{"compound": "MgZn2O3", "space_group": "P3m1", "system": "+0.75% biaxial strain in the (0001) plane", "method": "vdW-DF-cx", "strain energy Es [meV atom⁻¹]": 0.874, "average in-plane stress (tensile positive) [GPa]": 1.592}